Simulation summary

formula; space group; system; functional; remark; result
Ti₃SnC; C2/m; Ta at the Ti position (site 2 of 2), 1 out of 18; DFT-HSE06; -; substitutional energy 0.77 eV
Hf₃S₅Te; P31m; 2D form, 1-layer; DFT (LDA); -; average electron effective mass 0.39 m0
(110)-oriented Ti₂ZnAl surface; P4/mmm; d_slab = 3.9 Å; PET-OMat-S (machine-learned potential); -; surface energy 1.53 J m-2
Al4CO4; Cmc21; Mo substituting for Al (site 1 of 3), 1 in 24; DFT-PBEsol; doubtful; maximum site-projected spin moment 0.459 Bohr magnetons
YFe2O4; C2/m; -; HISS; -; "calculated largest energy gap near the Fermi level 1.716 eV; calculated HOMO-LUMO gap 1.258 eV; maximum site-projected spin moment 3.853 Bohr magnetons"
Mg₃Au₄Sn; Im3̄m; Sb at the Sn position, 1 out of 4; r²SCAN+SOC; -; N(E) within ~0.4 eV of EF 0.273 states/eV per atom
(112̄0)-oriented ordered Cd₀.₆Zn₀.₄S₀.₄Te₀.₆ surface; R3m; d_slab = 4.3 Å; DFT-HSE06; -; calculated lowest direct bandgap 3.059 eV
(110)-oriented TiPdCuIn surface; F4̄3m; d_slab = 6.7 Å; DFT (LDA); doubtful: it includes the strain energy of another functional's geometry; surface energy 1.91 J m-2
ordered In₀.₄Ga₀.₄Al₀.₂N; Cm; C at the N position (next to 2 Ga and 2 In), 1 out of 25; PET-OMat-S (machine-learned potential); -; substitutional energy 2.88 eV
Ge3BiGaTe6; Cm; -; rVV10; -; N(E) within ~0.4 eV of EF 0.372 states/eV per atom
Cd5ZnS6; Pm; neutral Cd vacancy (site 4 of 5), 24-atom cell; DFT-r2SCAN; doubtful: the moment doesn't fit the electron count, so bands are partly filled on this k-mesh; "total spin moment ms of the cell 1.623 Bohr magnetons; maximum site-projected spin moment 0.299 Bohr magnetons"
Ca₂RuRh₃Si₄; P4̄m2; -; DFT-r2SCAN; -; N(E) within ~0.4 eV of EF 0.365 states/eV per atom